Computed values

G₀W₀@r²SCAN, before the exciton gives TaZnO$_{3}$ in No. 2 a calculated fundamental gap from G0W0 without electron–hole interaction of 3.23 eV. G₀W₀@r²SCAN, before the exciton predicts that CaGeO3 wollastonite in P-1 has a calculated fundamental gap from G0W0 without electron–hole interaction of 6.60 eV. G₀W₀@r²SCAN, before the exciton gives Ca$_{6}$N$_{3}$I$_{2}$F in No. 164 a calculated fundamental gap from G0W0 without electron–hole interaction of 3.49 eV. G₀W₀@r²SCAN, before the exciton predicts that Zn$_{2}$MgTe$_{3}$ in No. 9 has a calculated fundamental gap from G0W0 without electron–hole interaction of 2.89 eV. G₀W₀@r²SCAN, before the exciton predicts that Ga$_{4}$SrSe$_{7}$ in No. 31 has a calculated fundamental gap from G0W0 without electron–hole interaction of 3.26 eV. G₀W₀@r²SCAN, before the exciton predicts that AlGaZnO$_{4}$ in No. 74 has a calculated fundamental gap from G0W0 without electron–hole interaction of 5.97 eV. G₀W₀@r²SCAN, before the exciton predicts that wolframite indium tantalate in No. 13 has a calculated fundamental gap from G0W0 without electron–hole interaction of 5.73 eV. G₀W₀@r²SCAN, before the exciton gives MoLaN$_{3}$ in No. 15 a calculated fundamental gap from G0W0 without electron–hole interaction of 3.34 eV. G₀W₀@r²SCAN, before the exciton gives SrWN3 in P21/c a calculated fundamental gap from G0W0 without electron–hole interaction of 2.42 eV. G₀W₀@r²SCAN, before the exciton predicts that Rb$_{2}$Sb$_{2}$Te$_{5}$ in No. 2 has a calculated fundamental gap from G0W0 without electron–hole interaction of 0.84 eV. G₀W₀@r²SCAN, before the exciton predicts that scheelite strontium tungstate in No. 88 has a calculated fundamental gap from G0W0 without electron–hole interaction of 7.08 eV. G₀W₀@r²SCAN, before the exciton gives GaAl2(PO4)3 in C2 a calculated fundamental gap from G0W0 without electron–hole interaction of 9.11 eV.